harmonic transition-state theory on RPBE//rev-vdW-DF2 gives the reaction CH3CHCH2* → CH3CCH2* + H* on Ni-terminated δ-Ni2Si(100) (axes b < a < c) a base-10 logarithm of the forward reaction rate constant in s⁻¹ at 200 °C of 1.2, a base-10 logarithm of the forward reaction rate constant in s⁻¹ at 300 °C of 3.2, a base-10 logarithm of the forward reaction rate constant in s⁻¹ at 400 °C of 4.6, a log10 of the reverse rate constant in s⁻¹ at 300 °C, per site at unit coverages of 9.1 and a log₁₀ of the surface reaction probability per collision from the gas phase at 300 °C of -8.9.

PBEsol on r2SCAN geometries gives Li on Ir's site at the intrinsic stacking fault on (111) in Ir (space group Fm-3m) (remark: not checked against measurements) a segregation energy at the site closest to the fault plane (negative = bound) of -0.392 eV.

HSE06-D3(BJ)//r2SCAN+rVV10 with a ωB97M-V cluster correction gives the reaction SiH2Cl2(g) → SiH2Cl* + Cl* (dissociative adsorption) at the two atoms of one dimer (bare Si and bare Si) on otherwise Cl-passivated Si(001)-2×1 surface (cell cross-section 2.36 nm² parallel to the surface) (remark: r2SCAN+rVV10 missed its lab check on barriers) an activation barrier relative to the adsorbed state of 0.25 eV, an ETS relative to separated reactants of -0.55 eV, a barrier for the reverse reaction of 1.80 eV and an energetic span of the reaction path (largest rise from any state to a later one) of 0.25 eV.

r2SCAN predicts that an O atom (bonded to 2 In and 2 Zn at 1.96 to 2.26 Å) in amorphous In-Zn-O with In:Zn = 1:2 (non-defective cell, melt-quench realization 2) (remark: such values missed their lab check; a learned potential made the glass) has an electric quadrupole coupling constant C_Q of the O-17 nucleus of -3.08 MHz and an EFG asymmetry parameter η of 0.68.